{"compound": "amorphous InGaZnO4", "system": "Zn atom (bonded to 4 O; 3.31 Å from the defect) at an O vacancy holding one H (charge -1; as H on metal; the missing O was bonded to 2 In, 1 Ga and 1 Zn; nearest metals In at 2.1 Å, Ga at 2.1 Å, Zn at 2.2 Å, In at 2.3 Å and Zn at 3.3 Å)", "method": "LAK on r2SCAN geometries", "remark": "such values missed their lab check; a learned potential made the glass; it may ionize in a larger cell; metals trap two of the electrons, and in HSE06 such forms are almost never as stable as charge +1; the sign means little, as η is near 1", "C_Q(⁶⁷Zn) [MHz]": -17.5}
{"compound": "amorphous Ga-Zn oxide (Ga:Zn = 1:2)", "system": "Zn atom (bonded to 4 O at 1.92 to 2.04 Å), defect-free, quenched sample 2", "method": "HSE06 on r2SCAN geometries", "remark": "such values missed their lab check; a learned potential made the glass", "C_Q(⁶⁷Zn) [MHz]": 19.3}
{"compound": "amorphous Ga-Zn oxide (Ga:Zn = 1:1)", "system": "Zn atom (bonded to 4 O; 3.76 Å from the defect) at interstitial H (charge +1; as a hydroxyl; nearest metals Zn at 2.3 Å, Zn at 2.4 Å, Zn at 2.5 Å, Zn at 2.8 Å and Zn at 3.2 Å)", "method": "HSE06 on r2SCAN geometries", "remark": "such values missed their lab check; a learned potential made the glass; the sign means little, as η is near 1", "C_Q(⁶⁷Zn) [MHz]": -13.3}
{"compound": "non-crystalline In–Ga–Zn oxide with [In]:[Ga]:[Zn] = 1:1:4", "system": "Zn atom (bonded to 4 O at 1.92 to 2.08 Å), defect-free, quenched sample 4", "method": "r²SCAN", "remark": "such values missed their lab check; a learned potential made the glass", "C_Q(⁶⁷Zn) [MHz]": 20.8, "asymmetry parameter η of the electric field gradient tensor": 0.80}
{"compound": "amorphous In-Zn mixed oxide with a molar In-to-Zn ratio of 1:5", "system": "Zn atom (bonded to 4 O; 3.45 Å from the defect) at interstitial H (charge -1; as H on metal; nearest metals Zn at 1.6 Å, Zn at 1.9 Å, Zn at 2.4 Å, Zn at 2.4 Å and Zn at 2.9 Å)", "method": "HSE06 on r2SCAN geometries", "remark": "such values missed their lab check; a learned potential made the glass; usually not the lowest form at this charge; the sign means little, as η is near 1", "C_Q(⁶⁷Zn) [MHz]": 9.9}
{"compound": "amorphous In-Ga-Zn oxide (In:Ga:Zn = 2:1:3)", "system": "Zn atom (bonded to 4 O; 2.45 Å from the defect) at interstitial H (charge +1; as a hydroxyl; nearest metals Zn at 2.3 Å, In at 2.3 Å, Zn at 2.4 Å, Ga at 2.7 Å and Zn at 3.0 Å)", "method": "r²SCAN", "remark": "such values missed their lab check; a learned potential made the glass", "C_Q(⁶⁷Zn) [MHz]": 27.8, "asymmetry parameter η of the electric field gradient tensor": 0.70}
{"compound": "non-crystalline In–Ga–Zn oxide with [In]:[Ga]:[Zn] = 1:1:2", "system": "Zn atom (bonded to 4 O at 1.91 to 2.09 Å), defect-free, quenched sample 2", "method": "r2SCAN with semicore states", "remark": "such values missed their lab check; a learned potential made the glass; the sign means little, as η is near 1", "C_Q(⁶⁷Zn) [MHz]": 29.9}
{"compound": "non-crystalline In–Ga–Zn oxide with [In]:[Ga]:[Zn] = 3:1:2", "system": "Zn atom (bonded to 4 O; 3.55 Å from the defect) at an O vacancy (charge 0; the missing O was bonded to 2 In and 1 Ga; nearest metals In at 1.5 Å, In at 1.6 Å, Ga at 2.9 Å, Ga at 3.1 Å and In at 3.4 Å)", "method": "HSE06 on r2SCAN geometries", "remark": "such values missed their lab check; a learned potential made the glass; it may ionize in a larger cell; includes a lasting rearrangement of the glass; the sign means little, as η is near 1", "C_Q(⁶⁷Zn) [MHz]": -17.2}